Simulation summary

compound & space group & system & functional & remark & result \\
\hline
Cu$_2$GeSnY$_2$(11$\bar{2}$0) surface & No. 156 & 6.5-Å-thick slab & r2SCAN+SOC & - & near-Fermi-level density of states (DOS, window half-width ≈ 0.2 eV) 0.536 states/eV per atom \\
AsC$_2$SeTi$_4$ & No. 187 & neutral titanium-site vacancy (site 2 of 2), 32-atom simulation cell, with respect to the elemental phases & LDA & doubtful: it includes the strain energy of another functional's geometry & formation energy 5.52 eV \\
Al$_2$Ni$_2$PtRu & - & thin (110)-oriented layer, thickness ≈ 8 Å, Cu substituted for the outermost Al & r²SCAN & doubtful: the cell isn't fully relaxed & near-Fermi-level density of states (DOS, window half-width ≈ 0.2 eV) 0.829 states/eV per atom; near-E$_F$ spin polarization -12.97 %; maximum local spin moment 1.489 μ_B \\
InSn$_2$Te$_4$ & No. 122 & - & WC & - & near-Fermi-level density of states (DOS, window half-width ≈ 0.4 eV) 0.325 states/eV per atom \\